Q: What does HSE06 hybrid DFT give for the (10-11) facet of La₂Pd₆Sn [P-3m1] (thickness t = 3.9 Å)?
A: The near-Fermi-level density of states (DOS, window half-width ≈ 0.2 eV) is 0.329 states/eV per atom.

Q: What does optB88-vdW give for NbGeC₂ [P3m1]?
A: The near-Fermi-level density of states (DOS, window half-width ≈ 0.4 eV) is 0.342 states/eV per atom.

Q: What does r2SCAN meta-GGA give for a molybdenum-for-niobium substitution (Mo(Nb)) in KNaLaNbO₅ [P4/nmm] (1-in-4 replacement)?
A: The theoretical largest spacing between adjacent energy levels near the Fermi level is 2.610 eV and the theoretical occupied-unoccupied gap is 1.212 eV.

Q: What does DFT (PBEsol) give for the (001) facet of WPd₄ [I4/m] (thickness t = 5.7 Å) (remark: doubtful: this method may have relaxed the cell to another structure than the given one)?
A: The near-Fermi-level density of states (DOS, window half-width ≈ 0.2 eV) is 1.032 states/eV per atom.

Q: What does DFT-LDA give for a germanium-for-antimony substitution (Ge(Sb)) in Ba₆PtSb₂ [P31m] (1-in-6 replacement)?
A: The near-Fermi-level density of states (DOS, window half-width ≈ 0.4 eV) is 0.802 states/eV per atom.

Q: What does r2SCAN+D3(BJ) give for a gallium-for-platinum substitution (Ga(Pt)) in PtSSe [P-3m1] (1-in-8 replacement)?
A: The substitution energy is -0.20 eV.

Q: What does HSE06 hybrid DFT give for a neutral vacancy on the rhodium sublattice (V(Rh)) in Ca₂RhAl₃ [R-3m] (24-atom supercell)?
A: The near-Fermi-level density of states (DOS, window half-width ≈ 0.4 eV) is 0.404 states/eV per atom.

Task: estimate the rev-vdW-DF2 result for HfZrTi₂Se₈ [C2/m].
Answer: near-Fermi-level density of states (DOS, window half-width ≈ 0.4 eV) 0.266 states/eV per atom